Q: What does r2SCAN+rVV10 give for Cu₂BaGeSe₄ (P3₁21)?
A: The ρ_calc is 5.51 g/cc, the E_hull (compound itself excluded from the hull) is 10 meV per atom and the atomization energy per atom is 4.01 eV per atom.
When Cu2BaGeSe4 (trigonal, P31) is measured, the density is 5.462 g/cm³ (single crystal, from X-ray cell).

Task: estimate the PBEsol result for Sn₂InNi₃ (P6/mmm).
Answer: ρ_calc 8.71 g/cc, E_hull (compound itself excluded from the hull) -6 meV per atom and N(EF) 0.34 per eV per atom

Q: What does r2SCAN give for TaTi₃C (C2/m)?
A: The ρ_calc is 7.39 g/cc, the E_hull (compound itself excluded from the hull) is 100 meV per atom, the atomization energy per atom is 6.28 eV per atom and the N(EF) is 1.02 per eV per atom.

Task: estimate the r2SCAN result for LaSiBO₅ stillwellite (P3₁21).
Answer: ρ_calc 4.67 g/cc, E_hull (compound itself excluded from the hull) -22 meV per atom and atomization energy per atom 6.84 eV per atom